{"compound": "Sr2GaAuN", "space_group": "P4/mmm, No. 123", "method": "HSE", "remark": "doubtful: it includes the strain energy of another functional's geometry", "formation enthalpy [eV/atom]": -0.41}
{"compound": "ordered Ta0.5Nb0.5Co5", "space_group": "C2/m, No. 12", "method": "r²SCAN+rVV10", "formation enthalpy [eV/atom]": -0.01}
{"compound": "BaNiSe3", "space_group": "P63/mmc", "method": "GGA-PBEsol", "formation enthalpy [eV/atom]": -0.90}
{"compound": "TiSi3C4", "space_group": "Pmm2", "method": "DFT-LDA", "formation enthalpy [eV/atom]": -0.13}
{"compound": "Ta2WVC2", "space_group": "Pm", "method": "LAK", "remark": "doubtful: it includes the strain energy of another functional's geometry", "formation enthalpy [eV/atom]": -0.49}
{"compound": "ordered V3Sn0.5Ge0.5", "space_group": "Pm-3, No. 200", "method": "GGA-PBEsol", "formation enthalpy [eV/atom]": -0.24}
{"compound": "ordered ZrTe1.75Se0.25", "space_group": "P3m1, No. 156", "method": "rVV10", "formation enthalpy [eV/atom]": -0.90}
{"compound": "LaAg2Al3", "space_group": "P6/mmm, No. 191", "method": "rMS-RPBEl", "formation enthalpy [eV/atom]": -0.45}
{"compound": "HfAu3S4", "space_group": "P-43m, No. 215", "method": "mBEEF", "formation enthalpy [eV/atom]": -0.48}
{"compound": "SnInSeS", "space_group": "R3m", "method": "DFT-LDA", "remark": "doubtful: it includes the strain energy of another functional's geometry", "formation enthalpy [eV/atom]": -0.38}
{"compound": "Cd3Sc3Bi3SeS2", "space_group": "Cm, No. 8", "method": "HSE", "formation enthalpy [eV/atom]": -0.62}
{"compound": "BaCa3Te4", "space_group": "Cmmm", "method": "PBEsol+D3(BJ)", "remark": "doubtful: it includes the strain energy of another functional's geometry", "formation enthalpy [eV/atom]": -1.66}
{"compound": "V6N2O", "space_group": "P-31m, No. 162", "method": "BLYP", "remark": "doubtful: it includes the strain energy of another functional's geometry", "formation enthalpy [eV/atom]": -1.03}
{"compound": "RbAg2RhF6", "space_group": "R-3, No. 148", "method": "MS2", "remark": "doubtful: it includes the strain energy of another functional's geometry", "formation enthalpy [eV/atom]": -1.60}
{"compound": "Sr2MnO2F2", "space_group": "I4/mmm, No. 139", "method": "GGA-PBEsol", "remark": "not the ground state", "formation enthalpy [eV/atom]": -2.86}
{"compound": "Au2MnZrSe4", "space_group": "Fmm2, No. 42", "method": "optPBE-vdW", "formation enthalpy [eV/atom]": -0.43}